DFT results

We ran DFT (r2SCAN) on Co2Zn11 (space group I-43m) and found that its logarithmic derivative of the magnetic moment with respect to volume is 3.08 and its incompressibility K is 112 GPa.

When MgMn5O9F (space group P1) is calculated with r2SCAN+U, the logarithmic derivative of the magnetic moment with respect to volume is 0.10 and the incompressibility K is 59.1 GPa.

We ran r2SCAN+rVV10 on CrSnTe3 (space group P21/m) and found that its logarithmic derivative of the magnetic moment with respect to volume is 0.33 and its incompressibility K is 31.1 GPa.

We ran DFT (r2SCAN) on Hf2Mn3Ga (space group R-3m, No. 166) and found that its logarithmic derivative of the magnetic moment with respect to volume is 1.28 and its incompressibility K is 99.1 GPa.

We ran DFT (r2SCAN) on Ni2RhPt9 (space group P4/mmm, No. 123) and found that its logarithmic derivative of the magnetic moment with respect to volume is 1.98 and its incompressibility K is 254 GPa.

When Sr2ScZrO6 (space group P21/c, No. 14) is calculated with DFT (r2SCAN), the logarithmic derivative of the magnetic moment with respect to volume is 0.36 and the incompressibility K is 140 GPa.

We ran DFT (r2SCAN) on Gd5Sn3O (space group I4/mcm, No. 140) and found that its logarithmic derivative of the magnetic moment with respect to volume is 0.01 and its incompressibility K is 67.3 GPa.

We ran DFT (r2SCAN) on Fe6Al2B (space group Fm-3m) and found that its logarithmic derivative of the magnetic moment with respect to volume is 0.79 and its incompressibility K is 159 GPa.

We ran DFT (r2SCAN) on Ti3Cu4Si4 (space group Immm, No. 71) and found that its logarithmic derivative of the magnetic moment with respect to volume is 3.35 and its incompressibility K is 154 GPa.

When Y2CoNiC (space group P4/mmm, No. 123) is calculated with DFT (r2SCAN), the logarithmic derivative of the magnetic moment with respect to volume is 2.61 and the incompressibility K is 112 GPa.

When La6PtP2Se3 (space group C2/m, No. 12) is calculated with r2SCAN+rVV10, the logarithmic derivative of the magnetic moment with respect to volume is 6.78 and the incompressibility K is 73.1 GPa.

We ran DFT (r2SCAN) on FeCo3 (space group I4/mmm, No. 139) and found that its logarithmic derivative of the magnetic moment with respect to volume is 0.54 and its incompressibility K is 198 GPa.

We ran DFT (r2SCAN) on Ba2MgIn (space group Cmcm, No. 63) and found that its logarithmic derivative of the magnetic moment with respect to volume is 1.15 and its incompressibility K is 22.3 GPa.

We ran DFT (r2SCAN) on SrMnNiAs2 (space group I-4m2, No. 119) and found that its logarithmic derivative of the magnetic moment with respect to volume is 0.93 and its incompressibility K is 58.8 GPa.

We ran DFT (r2SCAN) on Mn2Pd3Cu2 (space group C2/m, No. 12) and found that its logarithmic derivative of the magnetic moment with respect to volume is 0.38 and its incompressibility K is 148 GPa.

We ran r2SCAN+rVV10 on GdTe (gadolinium monotelluride) (space group Fm-3m, No. 225) and found that its logarithmic derivative of the magnetic moment with respect to volume is 0.05 and its incompressibility K is 65.0 GPa.

When LiGdO2 (space group Pnma, No. 62) is calculated with DFT (r2SCAN), the logarithmic derivative of the magnetic moment with respect to volume is 0.02 and the incompressibility K is 119 GPa.

When Ti4Mn2Ga5 (space group P2/m, No. 10) is calculated with DFT (r2SCAN), the logarithmic derivative of the magnetic moment with respect to volume is 0.91 and the incompressibility K is 109 GPa.

When Co4Pt5 (space group I4/mmm, No. 139) is calculated with DFT (r2SCAN), the logarithmic derivative of the magnetic moment with respect to volume is 0.37 and the incompressibility K is 242 GPa.

When Nb2VFe5B2 (space group P4/mbm, No. 127) is calculated with DFT (r2SCAN), the logarithmic derivative of the magnetic moment with respect to volume is 7.23 and the incompressibility K is 174 GPa.

When Sc6PTe5 (space group C2/m, No. 12) is calculated with DFT (r2SCAN), the logarithmic derivative of the magnetic moment with respect to volume is 6.35 and the incompressibility K is 63.8 GPa.

We ran DFT (r2SCAN) on CuZnCr4Se8 (space group F-43m, No. 216) and found that its logarithmic derivative of the magnetic moment with respect to volume is 0.54 and its incompressibility K is 78.7 GPa.

When Ba12V4O19 (space group C2/m) is calculated with r2SCAN+U, the logarithmic derivative of the magnetic moment with respect to volume is 0.09 and the incompressibility K is 72.6 GPa.

We ran DFT (r2SCAN) on Cr2NiIr2 (space group C2/m, No. 12) and found that its logarithmic derivative of the magnetic moment with respect to volume is 2.19 and its incompressibility K is 217 GPa.